crystal, space group, method, G [GPa], Young's modulus [GPa], Poisson ratio, density [g cm⁻³], hydrostatic bulk modulus [GPa], universal anisotropy index (5G_V/GR + KV/KR − 6), experiment
La₂RuPd₃Ge₄, P-4m2, r2SCAN, 51.6, 136, 0.32, 8.57, 125, 0.23, -
PCl₅, C2/m, r²SCAN+rVV10, 4.9, 13.3, 0.36, 2.33, 14.8, 5.9, "PCl5 (tetragonal, P4/n): density = 2.11 g/cm³ (X-ray density, X-ray diffraction)"
Mg₄TiN₄, P-1, r2SCAN, 75.5, 190, 0.26, 3.13, 132, 0.49, -
YB₅O₉, P2₁/c, r2SCAN, 59.0, 146, 0.24, 3.44, 91.0, 0.85, -
CaIn₄SnSe₈, R3m, r²SCAN+rVV10, 7.2, 20.6, 0.44, 5.25, 53.0, 5.0, -
Ca5MnO6, C2/m, r²SCAN+U, 76.3, 189, 0.24, 3.66, 122, 0.01, -
CaScIn2, P4/mmm, r2SCAN, 37.2, 90.6, 0.22, 5.28, 53.0, 0.46, -
Ba₂W₂N₅, C2/m, r2SCAN, 51.8, 133, 0.29, 7.80, 97.2, 0.95, -
CH₈BeF₄LiNO, P2₁/c, r²SCAN+rVV10, 10.4, 26.8, 0.29, 1.68, 20.1, 0.81, -
Ti₄GaCN₂, P6₃/mmc, r2SCAN, 151, 365, 0.21, 5.50, 208, 0.02, -
C₁₄H₁₂BrNO, P-1, r²SCAN+rVV10, 5.3, 14.0, 0.32, 1.71, 12.0, 4.6, -
LaZn₂Ge, P4/mmm, r2SCAN, 39.5, 97.9, 0.24, 6.55, 60.7, 0.32, -
NbRh4Pt4, I4/mmm, r2SCAN, 130, 335, 0.29, 16.1, 270, 0.24, -
Ba₃V₂Se₃S₄, P6₃, r²SCAN+rVV10, 16.0, 41.8, 0.31, 4.48, 35.9, 0.24, -
TaFe₄In, F-43m, r2SCAN, 92.5, 234, 0.27, 10.4, 168, 0.17, -
BaZn13, Fm-3c, r2SCAN, 58.6, 142, 0.21, 7.24, 82.1, 0.07, -
DyMn₂Si₂, I4/mmm, r2SCAN, 90.1, 220, 0.22, 6.94, 130, 0.46, -
Lu₂Ti₄O₁₁, C2/c, r2SCAN, 69.9, 184, 0.32, 6.04, 167, 0.17, -
PdCu5Zn4, C2/m, r2SCAN, 43.3, 118, 0.36, 9.03, 142, 2.9, -
BaIr₂GaB, I4mm, r2SCAN, 49.8, 124, 0.25, 10, 74.6, 1.3, -
Ni₄Cu₂Zn, C2/m, r2SCAN, 74.2, 197, 0.33, 9.19, 188, 1.4, -
Ca₂MgRuO₆, P2₁/c, r2SCAN, 74.5, 192, 0.28, 4.42, 148, 0.11, -
Sc₄TaRu₅, P4/mmm, r2SCAN, 77.2, 202, 0.31, 8.90, 172, 0.46, -
CsAlTe₃, P2₁/c, r²SCAN+rVV10, 5.6, 14.7, 0.32, 4.59, 13.2, 2.1, -
KV(HPO₃)₂, Cmc2₁, r²SCAN+U, 29.5, 75.2, 0.27, 2.75, 42.1, 3.2, -
MnAlSi, I4mm, r2SCAN, 154, 363, 0.18, 5.13, 188, 0.50, -
SrCa₅P₄, C2/m, r²SCAN+rVV10, 20.2, 51.6, 0.28, 2.52, 30.0, 5.2, -
WMn₂P₁₂, C2/c, r2SCAN, 134, 312, 0.16, 5.10, 155, 0.12, -
Sn2SeS3, P-1, r²SCAN+rVV10, 20.8, 51.8, 0.24, 4.71, 24.1, 6.1, -
Ti3Rh2Ir, P4/mmm, r2SCAN, 71.5, 193, 0.35, 10.1, 208, 0.25, -
Ti2Pd2Cu2GaAl, P-4m2, r2SCAN, 40.7, 113, 0.38, 7.79, 161, 7.8, -
BaPt₄CuSn₂, R-3m, r2SCAN, 24.9, 68.9, 0.38, 12.3, 92.0, 2.3, -